HSE06 at r²SCAN's lattice gives a nearest-neighbor Hᵢ–O_C pair in 4H-SiC in P6₃mc (4H polytype, +1 charge state, C1 symmetry) (remark: the structure may be metastable in r2SCAN) a minimum H-Si bond distance at the defect site of 1.482 angstrom and an interatomic distance d_O–Si from the defect O, averaged over 2 adjacent Si atoms of 1.770 angstrom.

PBEsol at r²SCAN's lattice predicts that N on Si's site next to interstitial H in diamond cubic Si in Fd-3m (charge 0, C3v symmetry) has a length of the H–Si bond at the defect center in a supercell of 64 lattice sites with single-k-point sampling of 1.501 angstrom and a mean bond length d_N–Si from the defect N to its 3 nearest Si atoms (64-atom host supercell, 1×1×1 k-mesh) of 1.845 angstrom.